With r2SCAN, we obtain for tetragonal ZrHfMoN3 (space group I4mm) an average volume per atom of 11 Å³ per atom. With optB88-vdW, we obtain for trigonal PtAgB2F8 (space group P-3m1) a density of states N(E) averaged over approximately E_F ± 0.4 eV of 0.565 states/eV per atom.